Calculated properties

B2GP-PLYP-D3(BJ)//ωB97X-D3(BJ) run on NHBr⁺ formation from gas-phase NH2Br (e⁻ + NH2Br → NHBr⁺ + H + 2e⁻) (remark: not checked against measurements; a ground state's spin is unsure) finished: thermochemical onset at 0 K = 14.02 eV
r2SCAN-D4//ωB97X-D3(BJ) run on electron-attachment-induced fragmentation of vapor-phase PdH2 into PdH⁻ and neutral H (remark: not checked against measurements; a species has a lower, rearranged form) finished: thermochemical onset at 0 K = 0.06 eV
B2GP-PLYP-D3(BJ)//ωB97X-D3(BJ) run on gas-phase dissociative attachment (e + Fe(CO)3 → CO + Fe(CO)2⁻) (remark: not checked against measurements; spin-contaminated; a ground state's spin is unsure) finished: thermochemical onset at 0 K = 1.19 eV
PBE0-D3(BJ)//ωB97X-D3(BJ) run on the gas-phase dissociative ionization e⁻ + CH2Ph → C7H6 (SMILES [CH]c1ccccc1) + H⁺ + 2 e⁻, parent molecule: benzyl radical (remark: not checked against measurements; a ground state's spin is unsure) finished: thermochemical onset at 0 K = 18.23 eV
PBE0-D3(BJ)//ωB97X-D3(BJ) run on fragmentation of gaseous Si(CF3)Cl3 into SiCl3 and CF3⁻ upon electron capture (remark: not checked against measurements) finished: thermochemical onset at 0 K = 1.87 eV
CCSD(T)//ωB97X-D3(BJ) run on gas-phase dissociative ionization e⁻ + AlCl(OSiMe3) → AlCl + OSiMe3⁺ (rearranged) + 2 e⁻ (remark: not checked against measurements) finished: thermochemical onset at 0 K = 9.75 eV
PBE0-D3(BJ)//ωB97X-D3(BJ) run on Cl⁺ fragment ion production via e⁻ + RhFCl → RhF + Cl⁺ + 2e⁻ in the gas phase (remark: not checked against measurements) finished: thermochemical onset at 0 K = 16.59 eV
r2SCAN-D4//ωB97X-D3(BJ) run on gas-phase dissociative ionization e⁻ + SnCl3(OSiMe3) → SnCl3⁺ + OSiMe3 + 2 e⁻ (remark: not checked against measurements) finished: thermochemical onset at 0 K = 12.40 eV